Computed values

At the r2SCAN+U level, rhombohedral NiMoF6 (space group R-3, no. 148) shows a one-dimensional rms displacement of Ni atoms at 0 K of 0.041 angstrom, a one-dimensional rms displacement of Mo atoms at 0 K of 0.035 angstrom and a one-dimensional rms displacement of F atoms at 0 K of 0.065 angstrom.
According to DFT (r2SCAN), monoclinic CaVOS2 (space group C2/m, no. 12) has a one-dimensional rms displacement of Ca atoms at 0 K of 0.051 angstrom, a one-dimensional rms displacement of V atoms at 0 K of 0.050 angstrom, a one-dimensional rms displacement of O atoms at 0 K of 0.057 angstrom and a one-dimensional rms displacement of S atoms at 0 K of 0.051 angstrom.
According to r2SCAN+U, BiNi2ScO6 (space group R3) has a one-dimensional rms displacement of Bi atoms at 0 K of 0.026 angstrom, a one-dimensional rms displacement of Ni atoms at 0 K of 0.039 angstrom, a one-dimensional rms displacement of Sc atoms at 0 K of 0.041 angstrom and a one-dimensional rms displacement of O atoms at 0 K of 0.054 angstrom.
According to r2SCAN+rVV10, orthorhombic AgSH (space group Aem2, no. 39) has a one-dimensional rms displacement of Ag atoms at 0 K of 0.056 angstrom, a one-dimensional rms displacement of H atoms at 0 K of 0.166 angstrom and a one-dimensional rms displacement of S atoms at 0 K of 0.068 angstrom.
According to DFT (r2SCAN), monoclinic Ba2NdAlO5 (space group P21, no. 4) has a one-dimensional rms displacement of Ba atoms at 0 K of 0.040 angstrom, a one-dimensional rms displacement of Nd atoms at 0 K of 0.033 angstrom, a one-dimensional rms displacement of Al atoms at 0 K of 0.044 angstrom and a one-dimensional rms displacement of O atoms at 0 K of 0.066 angstrom.
According to r2SCAN+rVV10, cubic Cs4SiTe4 (space group P-43n, no. 218) has a one-dimensional rms displacement of Cs atoms at 0 K of 0.053 angstrom, a one-dimensional rms displacement of Si atoms at 0 K of 0.053 angstrom and a one-dimensional rms displacement of Te atoms at 0 K of 0.049 angstrom.
According to DFT (r2SCAN), trigonal YSiBO5 (space group P31, no. 144) has a one-dimensional rms displacement of Y atoms at 0 K of 0.036 angstrom, a one-dimensional rms displacement of Si atoms at 0 K of 0.039 angstrom, a one-dimensional rms displacement of B atoms at 0 K of 0.049 angstrom and a one-dimensional rms displacement of O atoms at 0 K of 0.054 angstrom.
According to r2SCAN+U, orthorhombic Ba4CoNbO8 (space group Cmmm, no. 65) has a one-dimensional rms displacement of Ba atoms at 0 K of 0.036 angstrom, a one-dimensional rms displacement of Co atoms at 0 K of 0.039 angstrom, a one-dimensional rms displacement of Nb atoms at 0 K of 0.032 angstrom and a one-dimensional rms displacement of O atoms at 0 K of 0.061 angstrom.
At the r2SCAN+rVV10 level, trigonal Ba2H2Se (space group P-3m1, no. 164) shows a one-dimensional rms displacement of Ba atoms at 0 K of 0.040 angstrom, a one-dimensional rms displacement of H atoms at 0 K of 0.160 angstrom and a one-dimensional rms displacement of Se atoms at 0 K of 0.046 angstrom.
At the DFT (r2SCAN) level, Rb2Sn2O3 (space group R-3m) shows a one-dimensional rms displacement of Rb atoms at 0 K of 0.052 angstrom, a one-dimensional rms displacement of Sn atoms at 0 K of 0.039 angstrom and a one-dimensional rms displacement of O atoms at 0 K of 0.076 angstrom.
According to DFT (r2SCAN), tetragonal Ba3Zr2O7 (space group I4/mmm, no. 139) has a one-dimensional rms displacement of Ba atoms at 0 K of 0.037 angstrom, a one-dimensional rms displacement of Zr atoms at 0 K of 0.032 angstrom and a one-dimensional rms displacement of O atoms at 0 K of 0.065 angstrom.
According to r2SCAN+U, orthorhombic Mg3Fe2O7 (space group Cmc21, no. 36) has a one-dimensional rms displacement of Mg atoms at 0 K of 0.053 angstrom, a one-dimensional rms displacement of Fe atoms at 0 K of 0.037 angstrom and a one-dimensional rms displacement of O atoms at 0 K of 0.055 angstrom.
According to r2SCAN+U, Sc2CrVO6 (space group R3) has a one-dimensional rms displacement of Sc atoms at 0 K of 0.040 angstrom, a one-dimensional rms displacement of Cr atoms at 0 K of 0.036 angstrom, a one-dimensional rms displacement of V atoms at 0 K of 0.037 angstrom and a one-dimensional rms displacement of O atoms at 0 K of 0.053 angstrom.
According to r2SCAN+rVV10, monoclinic SiSeS (space group P21/c, no. 14) has a one-dimensional rms displacement of Si atoms at 0 K of 0.052 angstrom, a one-dimensional rms displacement of Se atoms at 0 K of 0.049 angstrom and a one-dimensional rms displacement of S atoms at 0 K of 0.059 angstrom.
At the DFT (r2SCAN) level, monoclinic Au2InGaO6 (space group C2/c, no. 15) shows a one-dimensional rms displacement of Au atoms at 0 K of 0.027 angstrom, a one-dimensional rms displacement of In atoms at 0 K of 0.037 angstrom, a one-dimensional rms displacement of Ga atoms at 0 K of 0.037 angstrom and a one-dimensional rms displacement of O atoms at 0 K of 0.056 angstrom.
According to DFT (r2SCAN), Ta2Ir2GaSb (space group I-42d) has a one-dimensional rms displacement of Ta atoms at 0 K of 0.027 angstrom, a one-dimensional rms displacement of Ir atoms at 0 K of 0.026 angstrom, a one-dimensional rms displacement of Ga atoms at 0 K of 0.038 angstrom and a one-dimensional rms displacement of Sb atoms at 0 K of 0.030 angstrom.
According to r2SCAN+rVV10, cubic Ba4TiP4 (space group P-43n, no. 218) has a one-dimensional rms displacement of Ba atoms at 0 K of 0.042 angstrom, a one-dimensional rms displacement of Ti atoms at 0 K of 0.044 angstrom and a one-dimensional rms displacement of P atoms at 0 K of 0.057 angstrom.
According to DFT (r2SCAN), HfTa(PO4)3 (space group R3c) has a one-dimensional rms displacement of Hf atoms at 0 K of 0.029 angstrom, a one-dimensional rms displacement of Ta atoms at 0 K of 0.027 angstrom, a one-dimensional rms displacement of P atoms at 0 K of 0.039 angstrom and a one-dimensional rms displacement of O atoms at 0 K of 0.063 angstrom.
At the DFT (r2SCAN) level, cubic NiPt(CN)6 (space group Fm-3m, no. 225) shows a one-dimensional rms displacement of Ni atoms at 0 K of 0.042 angstrom, a one-dimensional rms displacement of Pt atoms at 0 K of 0.031 angstrom, a one-dimensional rms displacement of C atoms at 0 K of 0.064 angstrom and a one-dimensional rms displacement of N atoms at 0 K of 0.071 angstrom.
According to DFT (r2SCAN), tetragonal BaLa2Ta2N6 (space group I4/mmm, no. 139) has a one-dimensional rms displacement of Ba atoms at 0 K of 0.035 angstrom, a one-dimensional rms displacement of La atoms at 0 K of 0.033 angstrom, a one-dimensional rms displacement of Ta atoms at 0 K of 0.027 angstrom and a one-dimensional rms displacement of N atoms at 0 K of 0.064 angstrom.
According to DFT (r2SCAN), CrB-type ScSi (space group Cmcm, no. 63) has a one-dimensional rms displacement of Sc atoms at 0 K of 0.044 angstrom and a one-dimensional rms displacement of Si atoms at 0 K of 0.048 angstrom.
At the DFT (r2SCAN) level, Rh2P (space group Fm-3m) shows a one-dimensional rms displacement of Rh atoms at 0 K of 0.032 angstrom and a one-dimensional rms displacement of P atoms at 0 K of 0.043 angstrom.
According to r2SCAN+U, triclinic Mg2Co3O8 (space group P-1, no. 2) has a one-dimensional rms displacement of Mg atoms at 0 K of 0.051 angstrom, a one-dimensional rms displacement of Co atoms at 0 K of 0.033 angstrom and a one-dimensional rms displacement of O atoms at 0 K of 0.051 angstrom.
At the DFT (r2SCAN) level, triclinic IrSi3As2 (space group P1, no. 1) shows a one-dimensional rms displacement of Ir atoms at 0 K of 0.027 angstrom, a one-dimensional rms displacement of Si atoms at 0 K of 0.046 angstrom and a one-dimensional rms displacement of As atoms at 0 K of 0.037 angstrom.
At the r2SCAN+U level, trigonal YCrSeO6 (space group P-31c, no. 163) shows a one-dimensional rms displacement of Y atoms at 0 K of 0.036 angstrom, a one-dimensional rms displacement of Cr atoms at 0 K of 0.036 angstrom, a one-dimensional rms displacement of Se atoms at 0 K of 0.031 angstrom and a one-dimensional rms displacement of O atoms at 0 K of 0.053 angstrom.
At the DFT (r2SCAN) level, orthorhombic LiGdO2 (space group Pnma, no. 62) shows a one-dimensional rms displacement of Li atoms at 0 K of 0.085 angstrom, a one-dimensional rms displacement of Gd atoms at 0 K of 0.031 angstrom and a one-dimensional rms displacement of O atoms at 0 K of 0.057 angstrom.
At the r2SCAN+U level, orthorhombic BaNiO2 (space group Cmcm, no. 63) shows a one-dimensional rms displacement of Ba atoms at 0 K of 0.040 angstrom, a one-dimensional rms displacement of Ni atoms at 0 K of 0.040 angstrom and a one-dimensional rms displacement of O atoms at 0 K of 0.057 angstrom.
According to r2SCAN+rVV10, cubic Cd3BeTe4 (space group P-43m, no. 215) has a one-dimensional rms displacement of Cd atoms at 0 K of 0.047 angstrom, a one-dimensional rms displacement of Be atoms at 0 K of 0.076 angstrom and a one-dimensional rms displacement of Te atoms at 0 K of 0.041 angstrom.
According to r2SCAN+U, monoclinic CaFe2Si4O12 (space group C2, no. 5) has a one-dimensional rms displacement of Ca atoms at 0 K of 0.048 angstrom, a one-dimensional rms displacement of Fe atoms at 0 K of 0.039 angstrom, a one-dimensional rms displacement of Si atoms at 0 K of 0.040 angstrom and a one-dimensional rms displacement of O atoms at 0 K of 0.055 angstrom.
At the r2SCAN+U level, rhombohedral NiMnTi2O6 (space group R3, no. 146) shows a one-dimensional rms displacement of Ni atoms at 0 K of 0.039 angstrom, a one-dimensional rms displacement of Mn atoms at 0 K of 0.042 angstrom, a one-dimensional rms displacement of Ti atoms at 0 K of 0.038 angstrom and a one-dimensional rms displacement of O atoms at 0 K of 0.053 angstrom.
According to DFT (r2SCAN), orthorhombic SrCu2O3 (space group Cmmm, no. 65) has a one-dimensional rms displacement of Sr atoms at 0 K of 0.039 angstrom, a one-dimensional rms displacement of Cu atoms at 0 K of 0.040 angstrom and a one-dimensional rms displacement of O atoms at 0 K of 0.060 angstrom.
According to r2SCAN+U, trigonal AgCoInF6 (space group P-31c, no. 163) has a one-dimensional rms displacement of Ag atoms at 0 K of 0.047 angstrom, a one-dimensional rms displacement of Co atoms at 0 K of 0.047 angstrom, a one-dimensional rms displacement of In atoms at 0 K of 0.041 angstrom and a one-dimensional rms displacement of F atoms at 0 K of 0.069 angstrom.